| formula | symmetry | theory | B0 [GPa] |
|---|---|---|---|
| cubic MgLi₃O | No. 221 | HSEsol+SOC | 40 |
| Sr2CdO3 | I4/mmm | DFT (r2SCAN) | 101 |